Calculated properties

| formula | space group | case | functional | remark | result |
|---|---|---|---|---|---|
| alpha-Al2O3 | - | F_O–Cl_O center, charge +1, spin 1/2, about C1 symmetry, nucleus: Al with 4 O at 1.77 to 2.01 Å and 1 Cl at 2.18 Å, 2.56 Å from the atom with the most spin | HSE06 | this charge is never the stable one; the isotropic part lacks core polarization | ²⁷Al isotropic hyperfine coupling constant 497 MHz; b(²⁷Al) = (A∥ − A_iso)/2 25.1 MHz |
| amorphous phase of In-Ga-Zn-O with 3:1:1 cation stoichiometry | - | In atom (neighbours O at 2.07, 2.07, 2.11, 2.16 and 2.23 Å; nearest metal In at 3.21 Å; 4.39 Å from the defect) at an O vacancy with one H 2.4 Å away (charge 0; as H on metal; the missing O was bonded to 3 In and 1 Ga; the metals nearest to the vacant site are Ga at 1.6 Å, In at 2.3 Å, In at 2.5 Å, In at 3.6 Å and Ga at 3.8 Å) | LAK on r2SCAN geometries | a learned potential made the glass; it may ionize in a larger cell; this form is never the stable one in HSE06 | l = 0 component of the spin population in the atom's PAW augmentation sphere 0.004 electrons; np↑ − np↓ within the atomic PAW sphere 0.001 electrons; d component of the site-projected spin magnetisation (PAW sphere) 0.001 electrons |
| amorphous Si3N4 with 4.3 NH2 and 4.3 NH per nm² | - | band of the umbrella of CH3 bonded to Si (3 modes per cell) at the reacting site after the step N-H* + SiMe3(NMe2) → N-SiMe3* + HNMe2, 1.2 nm² cell | PBEsol | not checked against measurements; one small patch, and a learned potential made the glass; the product may have lower forms; rough, from few k-points | per-cell infrared absorption intensity summed over x and y in the surface plane 92 km/mol |
| Sn–O bond-breaking reaction of H3PO4 with the Sn(OH)3-OSn(OH)2CH3 cluster (Sn-oxo photoresist model) in water | - | 3 extra explicit H2O, [etchant] = 1 M, incoming ligand coordinates to the metal first | ωB97M-V/C-PCM//B3LYP-D4 | this method missed its lab check; rough, as its top isn't a saddle; the metal has fewer neighbors than in many solids, so may react far more easily than its film; the metal may hold too few waters; ωB97M-V's barriers on metals are below measured ones; forms with a further bridge, which can be much lower, were left out | activation free energy at 25 °C (largest rise from the reactants or any earlier minimum) 51.1 kJ mol⁻¹; base-10 logarithm of the per-bond Eyring rate in s⁻¹ at 25 °C and an etchant concentration of 1 mol L⁻¹ 3.8 |
| α-quartz SiO2(10-10) at 7.6 vicinal silanol groups/nm² | - | etch step (*O)3Si(OH) + HF(g) → (*O)2SiF(OH) + *OH (HF breaking the Si-O back bond, with a neighbouring group of the surface as the proton's relay), supercell cross-section 1.31 nm² | transition-state theory on RPBE//r2SCAN+rVV10 | r2SCAN+rVV10 missed its lab check on barriers | decadic logarithm of the barrier-crossing frequency per vacant site in s⁻¹ from the gas at 1 Torr and 25 °C -40.0; decadic logarithm of the barrier-crossing frequency per vacant site in s⁻¹ from the gas at 1 Torr and 250 °C -22.1; decadic logarithm of the barrier-crossing frequency per vacant site in s⁻¹ from the gas at 1 Torr and 600 °C -12.5; log10 of the elementary-step rate constant in s⁻¹ from the adsorbed state at T = 25 °C -34.6; log10 of the elementary-step rate constant in s⁻¹ from the adsorbed state at T = 250 °C -14.6; log10 of the elementary-step rate constant in s⁻¹ from the adsorbed state at T = 600 °C -4.0 |
| C on Si's site near the interface of SiO2 on Si0.75Ge0.25(001) strained to Si | - | at a depth of 1.1 Å in amorphous SiO2 from interface 1, 4-fold coordinated by O | r2SCAN | one site in one model; shallow levels aren't counted | stable charge state q for EF anywhere in the Si0.75Ge0.25 band gap 0.00 e |
| Ti atom inserted into amorphous In2O3 | - | +4 charge state, average over supercells | PBEsol on r2SCAN geometries | not checked against measurements; a learned potential made the glass; may be too low, as a lower state was found; a lower path may be missing | activation barrier for moving 10 Å from the ground-state site 2.71 eV |
| IrAl(110)/wz-ZnO(0001)/IrAl(110) stack in short circuit | - | single-domain film of 8 cation layers, abrupt interfaces, CsCl-type IrAl coherently strained to the film | r2SCAN+rVV10 | not checked against measurements; the electrode is strained by up to 6.5%; an electrode reconstructed; a band edge is near the Fermi level in r2SCAN+rVV10, so carriers may spill into the film | out-of-plane polarization Pz of the film's central structure, evaluated at zero field with the nonpolar layered hexagonal phase as the reference 86.1 μC/cm²; displacement field D in the middle of the film 87.0 μC/cm² |
| gaseous MgI(NH2) | - | name: amidoiodomagnesium | G0W0@ωB97X-D3(BJ)//ωB97X-D3(BJ) | not checked against measurements | ionisation energy of occupied level 2, counted from the highest, degenerate levels grouped 9.8 eV; ionisation energy of occupied level 3, counted from the highest, degenerate levels grouped 10.9 eV; ionisation energy of occupied level 4, counted from the highest, degenerate levels grouped 12.9 eV; ionisation energy of occupied level 5, counted from the highest, degenerate levels grouped 15.6 eV; ionisation energy of occupied level 6, counted from the highest, degenerate levels grouped 20.5 eV; ionisation energy of occupied level 7, counted from the highest, degenerate levels grouped 25.4 eV |
| a-In-Zn-O (cation ratio In:Zn = 1:3) | - | Zn atom (bonded to 4 O; 3.92 Å from the defect) at an O vacancy with one H 2.1 Å away (charge -1; as H on metal; the missing O was bonded to 2 In and 2 Zn; the metals nearest to the vacant site are Zn at 1.7 Å, In at 2.0 Å, Zn at 2.3 Å, In at 2.6 Å and Zn at 2.6 Å) | HSE06 on r2SCAN geometries | such values missed their lab check; a learned potential made the glass; it may ionize in a larger cell; metals trap two of the electrons, and in HSE06 such forms are almost never as stable as charge +1 | ⁶⁷Zn quadrupole coupling constant (C_Q) -29.8 MHz |
| Ge–Si bond scission in aqueous Ge(SiH3)3-SiH3, a molecular model of SiGe, by H2O with the aid of H3PO4 | - | direct mechanism with no adduct intermediate, 3 additional explicit waters, etchant concentration 1 mol/L | ωB97M-V/C-PCM//B3LYP-D4 | this method missed its lab check; ωB97M-V's barriers for Ge and SiGe are far above those from measured etch rates | activation free energy at 25 °C (largest rise from the reactants or any earlier minimum) 205.1 kJ mol⁻¹; base-10 logarithm of the per-bond Eyring rate in s⁻¹ at 25 °C and an etchant concentration of 1 mol L⁻¹ -23.1 |
| HfZrO4 | Pc | Ta_Hf–C_O center, polar orthorhombic phase, Hf and Zr in alternate (001) planes, charge +3, on the O site with 2 Hf at 2.04 to 2.13 Å and 1 Zr at 2.17 Å, atom: Ta with 6 O at 1.96 to 2.20 Å and 1 C at 2.04 Å, part of the defect | r2SCAN ΔSCF | such values missed their lab check, which had only other elements; the frozen core may make Ta's shifts 10 to 20% too large | ΔEB(Ta 4f) relative to Ta_Hf (q = +1) -0.65 eV; Ta 4f BE shift due to initial-state effects, relative to the Ta-on-Hf defect at q = +1 -0.61 eV; core-hole screening contribution to the Ta 4f binding-energy shift with respect to substitutional Ta_Hf with charge +1 -0.04 eV |
| initially clean Si(100)-p(2×2) with buckled dimers after adsorption of 6.8 HBr molecules per nm² | - | reaction HBr(g) → HBr(surface, split or whole), 1.18 nm^2 surface supercell | HSE06//r2SCAN+rVV10 | r2SCAN+rVV10 missed its lab check on metals; a rebuilt layer, which a real surface needn't reach | average reaction energy from zero to this coverage -1.72 eV; interval-averaged reaction energy (coverage from 5.1/nm² to the current coverage) -0.48 eV |
| WO(C2H5)F3* → WO(C2H4)F3* + H* on W(110) | - | - | harmonic transition-state theory on rev-vdW-DF2 | this method missed its lab check on barriers | log10 of the forward rate coefficient in s⁻¹ at 200 °C 6.7; log10 of the forward rate coefficient in s⁻¹ at 300 °C 7.7; log10 of the forward rate coefficient in s⁻¹ at 400 °C 8.5; log10 of the reverse rate coefficient in s⁻¹ per surface site at 300 °C, for unit coverages of the reacting species -0.3 |
| hexafluorobutadiene adsorbed on chlorinated monoclinic HfO2(-111), with 2.3 terminal Cl and 6.9 bridging Cl per nm² | - | coverage 0.76 per nm², intact | ωB97M-V//r2SCAN+rVV10 | not checked against measurements | adsorption energy E_ads (negative = exothermic) -0.49 eV |
| amorphous Ga-Zn oxide (Ga:Zn = 5:1) | - | Ga atom (bonded to 4 O at 1.83 to 1.87 Å) (the higher in coupling of 2 such), defect-free, quenched sample 8 | r2SCAN | such values missed their lab check; a learned potential made the glass | nuclear quadrupole coupling constant C_Q of ⁷¹Ga 19.6 MHz; asymmetry parameter η of the electric field gradient tensor 0.59 |